Computed values

Compound	Case	Functional	Remark	Result
the reaction Rh(EtCp)(chd)* + O* → Rh(chd)* + cyclo[C(CH2CH3)CH(O)CHCHCH]* on Rh(100)	chd: 1,3-cyclohexadiene	harmonic transition-state theory on optB88-vdW//rev-vdW-DF2	the same calculation in rev-vdW-DF2 missed its lab check on barriers; the path may rise further; only an estimate, as no saddle converged	log10(kf/s⁻¹) at 200 °C, per site at unit coverages 7.5; log10(kf/s⁻¹) at 300 °C, per site at unit coverages 8.4; log10(kf/s⁻¹) at 400 °C, per site at unit coverages 9.0; log10 of the backward rate constant in site⁻¹ s⁻¹ at 300 °C and unit coverages -7.5
reaction Ru(C6H6)(chd)* → Ru(cyclo[CH2CHCHCHCHCH])(C6H6)* + H* on Ru(0001) precovered with 7.5 CO per nm²	1.59 nm² cell, chd: 1,3-cyclohexadiene	harmonic transition-state theory on r2SCAN+rVV10//rev-vdW-DF2	the same calculation in rev-vdW-DF2 missed its lab check on clean surfaces' barriers; may be too fast, as any rise to the separated fragments isn't counted	200 °C forward rate constant, log10(k/s⁻¹) 2.0; 300 °C forward rate constant, log10(k/s⁻¹) 4.0; 400 °C forward rate constant, log10(k/s⁻¹) 5.4
reaction MoH2(EtCp)2* → MoH2(cyclo[C(CHCH3)CHCHCHCH])(EtCp)* + H* on Mo(110)	-	harmonic transition-state theory on optB88-vdW//rev-vdW-DF2	the same calculation in rev-vdW-DF2 missed its lab check on barriers; an adsorbate's ring lies on the surface, and has nearly left its metal; it probably has a faster way to split	200 °C forward rate constant, log10(k/s⁻¹) 10.2; 300 °C forward rate constant, log10(k/s⁻¹) 10.7; 400 °C forward rate constant, log10(k/s⁻¹) 11.0; log10 of the backward rate constant in site⁻¹ s⁻¹ at 300 °C and unit coverages 4.3
the reaction Ir(C2H4)2(acac)* → Ir(CH3C(O)CC(CH3)O)(C2H4)2* + H* on Ir(111) precovered with 6.2 CH3 per nm²	1.61 nm² cell, acac: acetylacetonate	harmonic transition-state theory on rev-vdW-DF2	this method missed its lab check on clean surfaces' barriers; may be too fast, as any rise to the separated fragments isn't counted	200 °C forward rate constant, log10(k/s⁻¹) -2.0; 300 °C forward rate constant, log10(k/s⁻¹) 0.1; 400 °C forward rate constant, log10(k/s⁻¹) 1.7; log10 of the reactive sticking coefficient at 300 °C, neglecting site blocking by the layer -12.3
reaction Ni(iPr-amd)2* → Ni(CH3CH(CH2)NC(CH3)NCH(CH3)CH3)(iPr-amd)* + H* on Al/Ni-terminated NiAl(110) precovered with 0.6 iPr-amd per nm²	1.64 nm² cell, iPr-amd: N,N'-diisopropylacetamidinate	harmonic transition-state theory on RPBE//rev-vdW-DF2	the layer rearranges into a higher form than its reference, and a lower one may exist; may be too fast, as any rise to the separated fragments isn't counted; the reactant is unbound in this method, so this means little	200 °C forward rate constant, log10(k/s⁻¹) 2.7; 300 °C forward rate constant, log10(k/s⁻¹) 4.6; 400 °C forward rate constant, log10(k/s⁻¹) 5.9
elementary step CH₂CC* → CHCC* + H* at the Co/Si-terminated (110) surface of CoSi₂	-	harmonic transition-state theory on optB88-vdW//rev-vdW-DF2	the same calculation in rev-vdW-DF2 missed its lab check on barriers	200 °C forward rate constant, log10(k/s⁻¹) 6.1; 300 °C forward rate constant, log10(k/s⁻¹) 7.3; 400 °C forward rate constant, log10(k/s⁻¹) 8.2; log10 of the backward rate constant in site⁻¹ s⁻¹ at 300 °C and unit coverages 7.3